Within DD-PBE0 on HSE06 geometries, an Ir dopant on a Sn site in rutile SnO2 (charge +2, spin 1/2, about D2h symmetry, nucleus: Sn with 6 O at 2.04 to 2.16 Å, 3.75 Å from the atom with the most spin, mean of 4 alike) (remark: the isotropic part lacks core polarization) is found to have an a_iso(¹¹⁹Sn) of 19.6 MHz and an anisotropic ¹¹⁹Sn hyperfine coupling constant b (A∥ = a + 2b) of 0.64 MHz.